Calculated properties

| compound | space group | case | functional | remark | orientationally averaged effective hole mass (harmonic average) [m_0] |
|---|---|---|---|---|---|
| SnGe5SeTe5 | Cm | -1.5% uniaxial strain along [001] | DFT (PBEsol) | doubtful: the gap is so narrow that the bands may be inverted | 0.126 |